Calculations on the gas-phase ligand-exchange reaction Sb(N(CH3)2)3 + AlH3 → SbH(N(CH3)2)2 + AlH2(N(CH3)2) with transition-state theory with Eckart tunneling on r²SCAN-D4//ωB97X-D3(BJ) (remark: not checked against measurements; in ωB97M-V at 300 °C it's limited by collisions, so only an upper bound; overstated, as the saddle lies below the reactants; the pair may be trapped as a complex) yield a log10 of the rate constant in cm³ molecule⁻¹ s⁻¹ (100 °C, high-pressure limit) of -9.4, a log10 of the rate constant in cm³ molecule⁻¹ s⁻¹ (200 °C, high-pressure limit) of -9.3, a log10 of the rate constant in cm³ molecule⁻¹ s⁻¹ (300 °C, high-pressure limit) of -9.3 and a log10 of the rate constant in cm³ molecule⁻¹ s⁻¹ (400 °C, high-pressure limit) of -9.2.
Calculations on the homogeneous gas-phase protolytic reaction between MoCl4 and CH3CH2OH producing Mo(CH3CH2O)Cl3 and HCl with transition-state theory with Eckart tunneling on r²SCAN-D4//ωB97X-D3(BJ) (remark: the same calculation in ωB97M-V missed its lab check on rates; overstated, as the saddle lies below the reactants) yield a log10 of the rate constant in cm³ molecule⁻¹ s⁻¹ (100 °C, high-pressure limit) of -12.8, a log10 of the rate constant in cm³ molecule⁻¹ s⁻¹ (200 °C, high-pressure limit) of -13.1, a log10 of the rate constant in cm³ molecule⁻¹ s⁻¹ (300 °C, high-pressure limit) of -13.2 and a log10 of the rate constant in cm³ molecule⁻¹ s⁻¹ (400 °C, high-pressure limit) of -13.3.
Calculations on the gas-phase ligand exchange WH2(O)F2 + SiH4 → WH3(O)F + SiH3F with transition-state theory with Eckart tunneling on r²SCAN-D4//ωB97X-D3(BJ) (ωB97X-V for some structures) (remark: not checked against measurements) yield a log10 of the rate constant in cm³ molecule⁻¹ s⁻¹ (100 °C, high-pressure limit) of -19.0, a log10 of the rate constant in cm³ molecule⁻¹ s⁻¹ (200 °C, high-pressure limit) of -17.8, a log10 of the rate constant in cm³ molecule⁻¹ s⁻¹ (300 °C, high-pressure limit) of -17.0 and a log10 of the rate constant in cm³ molecule⁻¹ s⁻¹ (400 °C, high-pressure limit) of -16.5.
Calculations on the homogeneous gas-phase protolytic reaction between Al(CH3)2Cl and HBr producing Al(CH3)BrCl and CH4 with transition-state theory with Eckart tunneling on PW6B95-D3(BJ)//ωB97X-D3(BJ) (remark: the same calculation in ωB97M-V missed its lab check on rates) yield a log10 of the rate constant in cm³ molecule⁻¹ s⁻¹ (100 °C, high-pressure limit) of -14.2, a log10 of the rate constant in cm³ molecule⁻¹ s⁻¹ (200 °C, high-pressure limit) of -13.9, a log10 of the rate constant in cm³ molecule⁻¹ s⁻¹ (300 °C, high-pressure limit) of -13.8 and a log10 of the rate constant in cm³ molecule⁻¹ s⁻¹ (400 °C, high-pressure limit) of -13.6.
With transition-state theory with Eckart tunneling on r²SCAN-D4//ωB97X-D3(BJ), we obtain for the gas-phase protolysis MoH2Cp2 + HBr → MoHCp2Br + H2 (remark: the same calculation in ωB97M-V missed its lab check on rates) a log10 of the rate constant in cm³ molecule⁻¹ s⁻¹ (100 °C, high-pressure limit) of -23.8, a log10 of the rate constant in cm³ molecule⁻¹ s⁻¹ (200 °C, high-pressure limit) of -21.5, a log10 of the rate constant in cm³ molecule⁻¹ s⁻¹ (300 °C, high-pressure limit) of -19.9 and a log10 of the rate constant in cm³ molecule⁻¹ s⁻¹ (400 °C, high-pressure limit) of -18.8.
With transition-state theory with Eckart tunneling on ωB97M-V//ωB97X-D3(BJ), we obtain for the gas-phase oxidative addition Ru(Me-amd)2(CO) + Si2H6 → Ru(Me-amd)2(SiH3)2(CO) (Me-amd: N,N'-dimethylacetamidinate) (remark: this method missed its lab check on rates; overstated, as the saddle lies below the reactants; may be far slower at low pressure) a log10 of the rate constant in cm³ molecule⁻¹ s⁻¹ (100 °C, high-pressure limit) of -12.9, a log10 of the rate constant in cm³ molecule⁻¹ s⁻¹ (200 °C, high-pressure limit) of -13.4, a log10 of the rate constant in cm³ molecule⁻¹ s⁻¹ (300 °C, high-pressure limit) of -13.7 and a log10 of the rate constant in cm³ molecule⁻¹ s⁻¹ (400 °C, high-pressure limit) of -13.9.
With transition-state theory with Eckart tunneling on ωB97M-V//ωB97X-D3(BJ), we obtain for the gas-phase abstraction MoH2(EtCp)2 + OH → MoH2(cyclo[C(CH2CH2)CHCHCHCH])(EtCp) + H2O (remark: not checked against measurements) a log10 of the rate constant in cm³ molecule⁻¹ s⁻¹ (100 °C, high-pressure limit) of -13.4, a log10 of the rate constant in cm³ molecule⁻¹ s⁻¹ (200 °C, high-pressure limit) of -13.2, a log10 of the rate constant in cm³ molecule⁻¹ s⁻¹ (300 °C, high-pressure limit) of -13.1 and a log10 of the rate constant in cm³ molecule⁻¹ s⁻¹ (400 °C, high-pressure limit) of -13.0.
With transition-state theory with Eckart tunneling on r²SCAN-D4//ωB97X-D3(BJ), we obtain for the gas-phase oxidative addition Ru(Me-amd)2(CO) + CH3CH2I → Ru(Me-amd)2(C2H5)I(CO) (Me-amd: N,N'-dimethylacetamidinate) (remark: the same calculation in ωB97M-V missed its lab check on rates; may be far slower at low pressure; backside and radical paths weren't searched) a log10 of the rate constant in cm³ molecule⁻¹ s⁻¹ (100 °C, high-pressure limit) of -22.1, a log10 of the rate constant in cm³ molecule⁻¹ s⁻¹ (200 °C, high-pressure limit) of -20.8, a log10 of the rate constant in cm³ molecule⁻¹ s⁻¹ (300 °C, high-pressure limit) of -19.9 and a log10 of the rate constant in cm³ molecule⁻¹ s⁻¹ (400 °C, high-pressure limit) of -19.3.